Calculated properties

- α-Al2O3 (R-3c), Cl on O's site next to La on Al's site: hybrid DFT (HSE06) (remark: Cl_O–La_Al(-1) is lower with its parts further apart; the host may rearrange around Cl_O–La_Al(-1)) net spin moment at charge -1 0 μ_B
- monoclinic ZrO2 (P21/c), Cl on O's site next to Sr on Zr's site: hybrid DFT (HSE06) net spin moment at charge +4 1 μ_B, net spin moment at charge +3 0 μ_B, net spin moment at charge -1 0 μ_B, net spin moment at charge -2 1 μ_B
- rhombohedral perovskite LaAlO₃, vacancy-hydrogen pair (v_Al–Hᵢ): hybrid DFT (HSE06) (remark: the host may rearrange around v_Al–H_i(+1); a level of v_Al–H_i may be missing) net spin moment at charge +1 1 μ_B
- Ge-I, gallium-indium pair (Ga_Ge–In_Ge): hybrid DFT (HSE06) net spin moment at charge 0 0 μ_B, net spin moment at charge -1 1 μ_B, net spin moment at charge -2 0 μ_B
- 2H-MoS2 (P63/mmc), Ti on Mo's site next to interstitial H: hybrid DFT (HSE06) net spin moment at charge 0 1 μ_B, net spin moment at charge -1 0 μ_B